Calculated properties

orthorhombic Mn4MgO8 (Imm2) | r2SCAN+U shifted to the HSE06 gap | a-axis refractive index at 589 nm 2.46 | RI at 589 nm (along b) 2.39 | n (E ∥ c, λ = 589 nm) 2.29